{"formula": "Ti2Nb3C", "sg": "P-1", "xc": "r2SCAN meta-GGA", "ΔE vs. competing phases [meV atom⁻¹]": 22, "DOS at the Fermi level [per eV per atom]": 0.95}
{"formula": "Ta2Ni4Ir3Se", "sg": "Immm", "xc": "r²SCAN+rVV10", "ΔE vs. competing phases [meV atom⁻¹]": 23, "DOS at the Fermi level [per eV per atom]": 0.35}
{"formula": "Mn2F5", "sg": "C2/m", "xc": "r²SCAN+U", "ΔE vs. competing phases [meV atom⁻¹]": 9}
{"formula": "vanadium sesquioxide", "sg": "P-1, triclinic", "xc": "r²SCAN+U", "ΔE vs. competing phases [meV atom⁻¹]": 27}
{"formula": "rhodium vanadate", "sg": "Pnc2, orthorhombic", "xc": "r2SCAN meta-GGA", "ΔE vs. competing phases [meV atom⁻¹]": 12}
{"formula": "TiIn2Sn", "sg": "Pbam, orthorhombic", "xc": "r2SCAN meta-GGA", "ΔE vs. competing phases [meV atom⁻¹]": 15, "cohesive energy [eV per atom]": 3.38, "DOS at the Fermi level [per eV per atom]": 0.38}
{"formula": "NbO-type rhenium mononitride", "xc": "r2SCAN meta-GGA", "remark": "with spin-orbit coupling", "ΔE vs. competing phases [meV atom⁻¹]": 40}
{"formula": "Al2N", "sg": "Pmn21", "xc": "r2SCAN meta-GGA", "ΔE vs. competing phases [meV atom⁻¹]": 49}
{"formula": "Li3FeN2", "sg": "Ibam", "xc": "r2SCAN meta-GGA", "ΔE vs. competing phases [meV atom⁻¹]": 7}
{"formula": "Hf2W2MoTc2Zn", "sg": "P4/mmm, tetragonal", "xc": "r2SCAN meta-GGA", "remark": "with spin-orbit coupling", "ΔE vs. competing phases [meV atom⁻¹]": 73}
{"formula": "Ba3MoOSe4", "sg": "P-1", "xc": "r2SCAN meta-GGA", "ΔE vs. competing phases [meV atom⁻¹]": 90, "DOS at the Fermi level [per eV per atom]": 0.07}
{"formula": "Bi3ZrIr4O14", "sg": "R-3m, rhombohedral", "xc": "r2SCAN meta-GGA", "ΔE vs. competing phases [meV atom⁻¹]": 45, "DOS at the Fermi level [per eV per atom]": 0.36}
{"formula": "Cu2PtRuO5", "sg": "P-1, triclinic", "xc": "r2SCAN meta-GGA", "ΔE vs. competing phases [meV atom⁻¹]": 44, "DOS at the Fermi level [per eV per atom]": 0.15}
{"formula": "PdGeSb2S6", "sg": "C2/m", "xc": "r²SCAN+rVV10", "ΔE vs. competing phases [meV atom⁻¹]": 60}
{"formula": "Y2BiNiO6", "sg": "P1, triclinic", "xc": "r²SCAN+U+rVV10", "ΔE vs. competing phases [meV atom⁻¹]": 56}
{"formula": "iron phosphate", "sg": "P-1, triclinic", "xc": "r²SCAN+U", "ΔE vs. competing phases [meV atom⁻¹]": 241}